First-principles data

compound  symmetry  method  result  experimental value
C2O3F6  P-1  r2SCAN+rVV10 shifted to the HSE06 gap  n (λ = 589 nm, E at 53° to c) 1.37; n (λ = 589 nm, E at 38° to c) 1.40; index of refraction at 42° to the a-axis for a wavelength of 589 nm 1.50  -
AcTl2K3O6  C2/m  r2SCAN shifted to the HSE06 gap  n (λ = 589 nm, E at 27° to c) 2.07; n (E ∥ b, λ = 589 nm) 2.22; index of refraction at 45° to the a-axis for a wavelength of 589 nm 2.23  -
C12H12CdN4O5S  P-1  r2SCAN+rVV10 shifted to the HSE06 gap  index of refraction at 43° to the a-axis for a wavelength of 589 nm 1.63; n (λ = 589 nm, E at 35° to c) 1.83; n(589 nm) at 34° from the b axis 1.87  -
Na2NiCl5  P21/m  r2SCAN+U+rVV10 shifted to the HSE06 gap  n (E ∥ b, λ = 589 nm) 1.82; refractive index at 589 nm nearly parallel to a* 1.78; n (λ = 589 nm, E at 6° to c) 1.98  -
Ba2GeO4  P2_1/c  r2SCAN shifted to the HSE06 gap  index of refraction at 20° to the a-axis for a wavelength of 589 nm 1.74; n (E ∥ b, λ = 589 nm) 1.77; n (λ = 589 nm, E at 25° to c) 1.77  Ba2GeO4 (orthorhombic, Pnma): refractive index 1.83 (at 589 nm, least principal value)
TeSe2  P2_1  r2SCAN+rVV10 shifted to the HSE06 gap  n (λ = 589 nm, E at 3° to c) 3.70; n (E ∥ b, λ = 589 nm) 4.05; refractive index at 589 nm nearly parallel to a* 4.73  -
C13H10F3NO2  P-1  r2SCAN+rVV10 shifted to the HSE06 gap  index of refraction at 44° to the a-axis for a wavelength of 589 nm 1.55; n(589 nm) at 50° from the b axis 1.87; n(589 nm) at 44° from the b axis 2.97  -
PbRb2Br3Cl  Immm  r2SCAN+rVV10 shifted to the HSE06 gap  RI at 589 nm (along a) 1.89; n (E ∥ b, λ = 589 nm) 2.04; n (E ∥ c, λ = 589 nm) 1.89  -
Sr2BaS3  P-3m1  r2SCAN+rVV10 shifted to the HSE06 gap  n⊥c (λ = 589 nm) 2.17; n (E ∥ c, λ = 589 nm) 2.18  -
C18H16CoN6O2S2  P-1  r2SCAN+rVV10 shifted to the HSE06 gap  n (λ = 589 nm, E at 38° to c) 1.64; index of refraction at 26° to the a-axis for a wavelength of 589 nm 1.83; n (λ = 589 nm, E at 54° to c) 2.04  -
CaSiTeO6  P-31c  r2SCAN shifted to the HSE06 gap  n⊥c (λ = 589 nm) 1.83; n (E ∥ c, λ = 589 nm) 1.75  -
PdCs3F6  P4/mnc  r2SCAN shifted to the HSE06 gap  n⊥c (λ = 589 nm) 1.60; n (E ∥ c, λ = 589 nm) 1.61  -
Na2PdN4O12  P2_1/c  r2SCAN shifted to the HSE06 gap  index of refraction at 15° to the a-axis for a wavelength of 589 nm 1.65; n (λ = 589 nm, E at 12° to c) 1.73; n (E ∥ b, λ = 589 nm) 1.74  -
AcCaPS  R3m  r2SCAN+rVV10 shifted to the HSE06 gap  n⊥c (λ = 589 nm) 3.23; n (E ∥ c, λ = 589 nm) 3.34  -
CuKCsCl4  P2_1/m  r2SCAN+rVV10 shifted to the HSE06 gap  index of refraction at 32° to the a-axis for a wavelength of 589 nm 1.69; n (λ = 589 nm, E at 42° to c) 1.77; n (E ∥ b, λ = 589 nm) 1.87  -
Ba2Zn2P2O11Te  P2_1/c  r2SCAN shifted to the HSE06 gap  refractive index at 589 nm nearly parallel to a* 1.75; n (λ = 589 nm, E at 5° to c) 1.78; n (E ∥ b, λ = 589 nm) 1.79  -
BaSn3S6  P21/m  r2SCAN+rVV10 shifted to the HSE06 gap  n (E ∥ b, λ = 589 nm) 2.43; refractive index at 589 nm nearly parallel to a* 2.70; n (λ = 589 nm, E at 7° to c) 3.28  -
TcKRbCl6  P-31c  r2SCAN+rVV10 shifted to the HSE06 gap  n⊥c (λ = 589 nm) 1.81; n (E ∥ c, λ = 589 nm) 1.82  -
TaKH2Cl8  P-1  r2SCAN+rVV10 shifted to the HSE06 gap  n (λ = 589 nm, E at 33° to c) 1.84; index of refraction at 31° to the a-axis for a wavelength of 589 nm 1.85; n(589 nm) at 59° from the b axis 1.90  -
GaRbH3  Imm2  r2SCAN shifted to the HSE06 gap  RI at 589 nm (along a) 1.85; n (E ∥ b, λ = 589 nm) 1.75; n (E ∥ c, λ = 589 nm) 1.70  -
AcDy2Na3Te6  C2/m  r2SCAN+rVV10 shifted to the HSE06 gap  refractive index at 589 nm normal to the ab plane 2.70; n (E ∥ b, λ = 589 nm) 2.93; RI at 589 nm (along a) 2.94  -
C10H12N4O3  P2_1  r2SCAN+rVV10 shifted to the HSE06 gap  index of refraction at 48° to the a-axis for a wavelength of 589 nm 1.58; n (E ∥ b, λ = 589 nm) 1.83; n (λ = 589 nm, E at 33° to c) 1.96  -
PtCaGeO6  P-31c  r2SCAN shifted to the HSE06 gap  n⊥c (λ = 589 nm) 1.63; n (E ∥ c, λ = 589 nm) 0.92  -
Rb6OSe2  P-3m1  r2SCAN+rVV10 shifted to the HSE06 gap  n⊥c (λ = 589 nm) 1.97; n (E ∥ c, λ = 589 nm) 2.00  -
Ag2BaSiF8  P2/m  r2SCAN shifted to the HSE06 gap  n (λ = 589 nm, E at 24° to c) 1.53; n (E ∥ b, λ = 589 nm) 1.54; index of refraction at 33° to the a-axis for a wavelength of 589 nm 1.55  -
BiCuTeO6  P2/c  r2SCAN shifted to the HSE06 gap  refractive index at 589 nm nearly parallel to a* 2.51; n (λ = 589 nm, E at 4° to c) 3.12; n (E ∥ b, λ = 589 nm) 3.22  -
Cu2BaGeSeS3  P1  r2SCAN shifted to the HSE06 gap  refractive index at 589 nm nearly parallel to a* 2.54; n(589 nm) nearly ⊥ ab 2.57; n (E ∥ b, λ = 589 nm) 2.71  -
CsAmNb2O7  Pmc21  r2SCAN shifted to the HSE06 gap  RI at 589 nm (along a) 2.08; n (E ∥ b, λ = 589 nm) 2.13; n (E ∥ c, λ = 589 nm) 2.10  -
Co2BiAgF8  Cmmm  r2SCAN+U shifted to the HSE06 gap  RI at 589 nm (along a) 1.66; n (E ∥ b, λ = 589 nm) 1.69; n (E ∥ c, λ = 589 nm) 1.72  -
MgCo5P8O28  P-1  r2SCAN+U shifted to the HSE06 gap  n(589 nm) nearly ⊥ ab 1.82; n(589 nm) at 7° from the b axis 1.99; refractive index at 589 nm nearly parallel to a* 2.18  -
CuLa3GeSe7  P6_3  r2SCAN+rVV10 shifted to the HSE06 gap  n⊥c (λ = 589 nm) 3.05; n (E ∥ c, λ = 589 nm) 2.95  -
CoNa4O4  P-1  r2SCAN+U shifted to the HSE06 gap  n (λ = 589 nm, E at 53° to c) 1.85; n(589 nm) at 29° from the b axis 1.89; index of refraction at 35° to the a-axis for a wavelength of 589 nm 1.91  -